Computed values

r²SCAN+rVV10 run on MgBe4Se5 (I-4), (130) surface finished: E_surf = 0.76 J m-2
r²SCAN+rVV10 run on Sc3GeTe2 (Immm), (130)-oriented surface finished: E_surf = 0.75 J m-2
r²SCAN run on Nb19Ge5 (P2/m), (11-5)-oriented surface finished: E_surf = 2.17 J m-2
r²SCAN run on CaLaAgSeS2 (Imm2), (103)-oriented surface finished: E_surf = 0.40 J m-2
r²SCAN run on V4NiB4 (Immm), (141) surface finished: E_surf = 3.29 J m-2
GGA-PBEsol run on rock-salt germanium monoarsenide, (211)-oriented surface finished: E_surf = 0.68 J m-2
r²SCAN run on MgIn2SnN4 (Pmn21), (010) surface finished: E_surf = 1.50 J m-2
r²SCAN+rVV10 run on Te3Se3 (Cm), (100)-oriented surface finished: E_surf = 0.14 J m-2
r²SCAN+rVV10 run on InPb2Bi (P-6m2), (21-30)-oriented surface finished: E_surf = 0.47 J m-2
r²SCAN run on molybdenum tetrafluoride oxide (I4), (120)-oriented surface finished: E_surf = 0.06 J m-2
r²SCAN run on hexagonal cadmium(II) selenide, (21-30)-oriented surface finished: E_surf = 0.33 J m-2
r²SCAN run on RbYTe2 (P6_3/mmc), (10-11)-oriented surface finished: E_surf = 0.42 J m-2